| crystal | space group | case | functional | remark | result | experimental value |
|---|---|---|---|---|---|---|
| InGa2P3 | I-4m2 | Pb substituting for In, 1 in 5 | DFT-r2SCAN | - | net spin moment of the cell 1 μB; largest spin moment on one atom 0.101 μB | - |
| Ti5C2N3 | No. 12 | (100) surface plane, 10.1 Å film | DFT-PBEsol | doubtful: the k-mesh, or the interpolation on it, may be too coarse | density of states within about 0.2 eV of the Fermi level 0.333 states/eV per atom | - |
| ordered GeS0.5Se0.5 | No. 31 | point defect N_S, 1 in 8 | r²SCAN+rVV10 | doubtful: it includes the strain energy of another functional's geometry | substitution energy 1.97 eV | - |
| Sb4P3Cl3 | No. 6 | point defect S_Cl (site 6 of 6), 16.7% S | PBE+D3(BJ) | - | lattice constant a 11.52 Å; lattice constant b 3.795 Å; lattice constant c 11.43 Å; mean distance from the doped site to its 2 nearest neighbours 2.539 Å; change in volume per atom -0.107 % | - |
| hcp Cu | - | neutral point defect Cu_i, 36-atom cell | DFT-PBEsol | - | density of states within about 0.4 eV of the Fermi level 0.325 states/eV per atom | - |
| InI | No. 63 | point defect Te_I, 1 in 12 | r²SCAN+rVV10 | doubtful: it includes the strain energy of another functional's geometry | substitution energy 1.34 eV | - |
| TiSi | No. 65 | point defect Mo_Ti, 1 in 16 | DFT-PBEsol | - | substitution energy 0.91 eV | - |
| ordered Mg0.25Cd0.25Zn0.5S | No. 156 | (11-20) surface plane, 7.8 Å film | PBE+D3(BJ) | doubtful: it includes the strain energy of another functional's geometry | surface energy 0.68 J/m2 | - |
| wolframite InTaO4 | P2/c | - | DFT-HSE06 | - | theoretical widest gap near the Fermi level 5.099 eV; theoretical gap between filled and empty levels 5.099 eV | - |
| Cu3Sn | P63/mmc | - | DFT-PBEsol | - | density of states within about 0.2 eV of the Fermi level 0.265 states/eV per atom | - |
| stishovite (SiO2) | No. 136 | - | SCAN | doubtful: it includes the strain energy of another functional's geometry | formation energy -2.96 eV/atom | formation enthalpy -874.4 kJ/mol (stishovite, 298 K) |
| YAl3N4 | Pmmm | - | r²SCANh | - | theoretical band gap 2.82 eV | - |
| LiLaSnP2 | Pmmm | - | DFT-PBEsol | - | bulk modulus 66 GPa | - |
| In3AlGaN2Sb3 | Cm | (010) surface, 8.0 Å film | DFT-PBE | - | surface energy 0.19 J/m2 | - |
| ordered LiTa0.5Nb0.5O3 | No. 146 | - | DFT-r2SCAN | - | formation energy -2.88 eV/atom | - |
| ordered InCl0.5Br0.5 | No. 38 | sheet, 1 layer | rev-vdW-DF2 | doubtful | ionization energy 5.12 eV | - |
| ordered BiSbS1.5Te1.25Se0.25 | No. 6 | - | PBE+D3(BJ) | - | mean distance from Se to its 3 nearest neighbours 2.856 Å; mean distance from Te to its 3 nearest neighbours 3.098 Å | - |
| rhombohedral Sb | R-3m | (0001) surface, 14.7 Å film | DFT-PBEsol | - | work function 4.25 eV | Sb (R-3m): work function 4.7 eV |
| CoPdNiSi6 | No. 156 | point defect Ru_Ni, 1 in 4 | DFT-r2SCAN | - | lattice constant a 3.834 Å; lattice constant c 9.785 Å; mean distance from the doped site to its 8 nearest neighbours 2.413 Å; change in volume per atom 1.276 % | - |
| ordered In0.25Ga0.5Al0.25Sb0.5As0.5 | No. 8 | - | DFT-PBE | doubtful | elastic Debye temperature 261.8 K | - |
| SnGeSi | No. 156 | point defect As_Ge (site 4 of 4), 25% As | DFT-PBEsol | - | lattice constant a 4.204 Å; lattice constant c 20.12 Å; mean distance from the doped site to its 4 nearest neighbours 2.473 Å; change in volume per atom 0.893 % | - |
| ordered Cs0.25Rb0.75I0.5Br0.5 | No. 139 | - | PBEsol+D3(BJ) | - | volume 43.9 Å³/atom | - |
| Li3TlTeSe2 | No. 123 | - | DFT-PBE | doubtful: the cell and its end members may not have kept one structure | energy of mixing from Li3TlTe3 and Li3TlSe3 in the Pm-3m structure 18.55 meV/atom | - |
| 1T-SnSSe | - | sheet, 3 layers | PET-MAD-S 1.6+D3(BJ) (machine-learned potential) | - | cleavage energy 0.32 J/m2 | - |